Calculated properties

According to r²SCAN on HSE06 geometries, the Al-Cl pair (Al_Zr–Cl_O) in monoclinic zirconia (space group P2₁/c) (charge +1, spin 1/2, on the O site with 3 Zr at a mean 2.09 Å, about C1 symmetry, nucleus: O with 4 Zr at 2.14 to 2.41 Å, 2.51 Å from the atom with the most spin) (remark: this charge is never the stable one; in a test radical the isotropic part was over 25% off the all-electron value) has an a_iso(¹⁷O) of -7.80 MHz and a ¹⁷O dipolar hyperfine coupling T (A∥ = a_iso + 2T) of -5.88 MHz. At the r²SCAN on HSE06 geometries level, a Na-on-Al substitution (Na_Al) in corundum (alumina) (charge +1, spin 3/2, about C3 symmetry, nucleus: O with 4 Al at 1.84 to 2.04 Å, 2.77 Å from the atom with the most spin, mean of 3 alike) (remark: the ground state is unsure; in a test radical the isotropic part was over 25% off the all-electron value) shows an a_iso(¹⁷O) of -1.51 MHz and a ¹⁷O dipolar hyperfine coupling T (A∥ = a_iso + 2T) of -1.52 MHz. According to DD-PBE0 on HSE06 geometries, C on O's site next to Sn on Hf's site in monoclinic HfO2 (space group P21/c) (charge +1, spin 1/2, on the O site with 3 Hf at a mean 2.08 Å, about C1 symmetry, nucleus: O with 2 Hf at 1.99 to 2.10 Å and 1 Sn at 2.06 Å, 2.8 Å from the atom with the most spin) (remark: this charge is never the stable one) has an a_iso(¹⁷O) of -7.13 MHz, a ¹⁷O dipolar hyperfine coupling T (A∥ = a_iso + 2T) of -3.39 MHz, a ¹⁷O NQCC of -1.69 MHz and a spin density integrated over the atom's Voronoi cell of 0.019 electrons.